Formula  Case  Theory  Site-projected net spin of p character (PAW sphere) [electrons]
monoclinic HfO2  In-N pair (In_Hf–N_O), charge +3, spin 1/2, on the O site with 3 Hf at a mean 2.08 Å, about C1 symmetry, nucleus: O with 1 N at 1.34 Å, 2 Hf at 2.23 to 2.50 Å and 1 In at 2.25 Å, 1.34 Å from the atom with the most spin  HSE06  0.130